At the PBEsol level, Si: silicon with 3 Si added, in charge state +2, structure 0ae9ef shows an energy relative to the initial configuration of 0.90 eV. At the PBEsol level, AlN: AlN with 2 C and 1 H added, structure 9e9402 shows an energy relative to the initial configuration of -0.22 eV. According to r2SCAN meta-GGA, HfO2: polar orthorhombic HfO2 with 1 N and 3 H added, and 1 O removed, in charge state −1, structure 2386d2 has an energy relative to the initial configuration of -1.29 eV. At the PBEsol level, GaN: the GaN(10−10) surface with 2 O and 1 H added, and 1 N removed, structure d42036 shows an energy relative to the initial configuration of -0.34 eV.